{"compound": "Ba4Nb2O9", "space_group": "P63/m", "method": "r2SCAN", "frequency of the lowest Γ-point optical mode (negative values denote imaginary frequencies) [1/cm]": 40.57, "orientationally averaged electronic relative permittivity εr,∞": 3.756, "static refractive index n(0) averaged over directions": 1.938, "optical birefringence (extraordinary minus ordinary)": -0.112}
{"compound": "SrRuZnH6", "space_group": "R3m", "system": "on the lattice of SrRuCdH6", "method": "r2SCAN", "frequency of the lowest Γ-point optical mode (negative values denote imaginary frequencies) [1/cm]": -61.17}
{"compound": "Ti2VMoN2", "space_group": "Imm2", "method": "PBEsol", "frequency of the lowest Γ-point optical mode (negative values denote imaginary frequencies) [1/cm]": 157.1}
{"compound": "In3GaAl2N6", "space_group": "P3m1", "system": "+2.4% biaxial strain in the (0001) plane, other dimensions held", "method": "r2SCAN", "frequency of the lowest Γ-point optical mode (negative values denote imaginary frequencies) [1/cm]": 58.00}
{"compound": "Ba2AsTaO6", "space_group": "Fm-3m", "method": "SevenNet-0+D3(BJ) (machine-learned potential)", "frequency of the lowest Γ-point optical mode (negative values denote imaginary frequencies) [1/cm]": -261.2}
{"compound": "CdZn3Se3Te", "space_group": "P3m1", "method": "r2SCAN", "frequency of the lowest Γ-point optical mode (negative values denote imaginary frequencies) [1/cm]": 33.39, "average lattice thermal conductivity at 300 K [W m⁻¹ K⁻¹]": 6.759, "basal-plane (⊥ c) lattice thermal conductivity at T = 300 K [W m⁻¹ K⁻¹]": 7.413, "lattice thermal conductivity (κxx + κyy + κzz)/3 at 300 K with one isotope per element [W m⁻¹ K⁻¹]": 6.981}
{"compound": "Zn2PS4", "space_group": "I-42m", "method": "PBEsol", "frequency of the lowest Γ-point optical mode (negative values denote imaginary frequencies) [1/cm]": -182.2}
{"compound": "FrRbK2OI2", "space_group": "I4mm", "method": "r2SCAN", "frequency of the lowest Γ-point optical mode (negative values denote imaginary frequencies) [1/cm]": 30.83, "orientationally averaged electronic relative permittivity εr,∞": 2.893, "static refractive index n(0) averaged over directions": 1.701}
{"compound": "Lu2Ru3Pt", "space_group": "R-3m", "system": "constrained to the La2Ru3Pt lattice", "method": "PBEsol", "frequency of the lowest Γ-point optical mode (negative values denote imaginary frequencies) [1/cm]": 38.98}
{"compound": "ordered InP0.5Sb0.5", "space_group": "R3m", "method": "PET-MAD-S 1.6 (machine-learned potential)", "frequency of the lowest Γ-point optical mode (negative values denote imaginary frequencies) [1/cm]": 30.38}
{"compound": "La2Pd2SnAs", "space_group": "P-6m2", "method": "PET-OMAD-S (machine-learned potential)", "frequency of the lowest Γ-point optical mode (negative values denote imaginary frequencies) [1/cm]": -43.53}
{"compound": "GaPS2Se2", "space_group": "C2", "system": "constrained to the InPS2Se2 lattice", "method": "r²SCAN+D3(BJ)", "frequency of the lowest Γ-point optical mode (negative values denote imaginary frequencies) [1/cm]": 59.46, "orientationally averaged electronic relative permittivity εr,∞": 5.551, "static refractive index n(0) averaged over directions": 2.356}